Calculated properties

[PET-OMat-S+D3(BJ) (machine-learned potential)] Sc3Ga2N5 [I4/mmm, #139], biaxially strained by -1.2% in the (001) plane: energy relative to the unstrained cell = 3.899 meV/atom, mean in-plane stress, positive in tension = -5.021 GPa
[EAM (force field)] Fe3PtNi4 [P4/mmm, #123], ε_[001] = -0.5%, uniaxial: energy relative to the unstrained cell = 0.070 meV/atom, uniaxial stress, positive in tension = -0.390 GPa
[DFT (PBE)] BST50 [P4/mmm, #123], +2.25% shear, axes [110] and [001]: energy relative to the unstrained cell = 2.263 meV/atom, shear stress = 2.546 GPa
[DFT (PBE)] rhombohedral BaTiO3 [R3m], +1% biaxial strain in the (0001) plane: energy relative to the unstrained cell = 1.991 meV/atom, mean in-plane stress, positive in tension = 2.609 GPa
[MACE-MPA-0 (machine-learned potential)] Ni3PdSi4 [Pm, #6], ε_[010] = -1.2%, uniaxial: energy relative to the unstrained cell = 0.379 meV/atom, uniaxial stress, positive in tension = -0.791 GPa
[SevenNet-0 (machine-learned potential)] GeSi2N4 [Imma, #74], biaxially strained by +0.8% in the (001) plane: energy relative to the unstrained cell = 1.465 meV/atom, mean in-plane stress, positive in tension = 3.204 GPa
[rigid-ion Morse (force field)] tetragonal strontium titanium oxide [I4/mcm, #140], biaxially strained by -1.5% in the (001) plane (remark: doubtful): energy relative to the unstrained cell = 4.530 meV/atom, mean in-plane stress, positive in tension = -4.121 GPa
[DFT (PBEsol)] SnSi5 [I-4m2, #119], -3.6% strain along [100], no Poisson relaxation: energy relative to the unstrained cell = 14.60 meV/atom, uniaxial stress, positive in tension = -5.691 GPa
[PET-OMAD-S (machine-learned potential)] KNbH3 [Pm-3m, #221], biaxially strained by -1% in the (111) plane: energy relative to the unstrained cell = 0.446 meV/atom, mean in-plane stress, positive in tension = -0.618 GPa
[DFT (r2SCAN)] W3MoO12 [I4mm, #107], ε_[001] = -0.8%, uniaxial: energy relative to the unstrained cell = 0.542 meV/atom, uniaxial stress, positive in tension = -1.252 GPa
[PET-OMAD-S (machine-learned potential)] RbLiTa2O6 [Pmm2, #25], +2% strain along [100], no Poisson relaxation: energy relative to the unstrained cell = 5.605 meV/atom, uniaxial stress, positive in tension = 6.959 GPa
[SevenNet-l3i5 (machine-learned potential)] FeCoNi2B4 [Pm, #6], ε_[100] = -3.6%, uniaxial: energy relative to the unstrained cell = 8.060 meV/atom, uniaxial stress, positive in tension = -9.002 GPa
[DFT (PBEsol)] Ga3AlO6 [Cm, #8], biaxially strained by -1.5% in the (010) plane: energy relative to the unstrained cell = 5.622 meV/atom, mean in-plane stress, positive in tension = -5.546 GPa
[PET-OMat-S (machine-learned potential)] La2ScAlO6 [R-3, #148], biaxially strained by +1% in the (0001) plane: energy relative to the unstrained cell = 2.689 meV/atom, mean in-plane stress, positive in tension = 3.440 GPa
[rev-vdW-DF2] Hf4ZrSe10 [P-3m1, #164], biaxially strained by -1.6% in the (0001) plane: energy relative to the unstrained cell = 5.840 meV/atom, mean in-plane stress, positive in tension = -2.309 GPa
[GFN1-xTB (tight binding)] wurtzite aluminium phosphide [P63mc, #186], ε_[11-20] = +3%, uniaxial: energy relative to the unstrained cell = 5.645 meV/atom, uniaxial stress, positive in tension = 2.715 GPa